rhombohedral GeSi3 [R-3m, #166] by LDA → density of states within about 0.4 eV of the Fermi level 0.454 states/eV per atom
monoclinic SnGe4 [Cm, #8], Sb dopant on a Sn site (site 2 of 2), 1 in 6 by LDA → density of states within about 0.4 eV of the Fermi level 0.135 states/eV per atom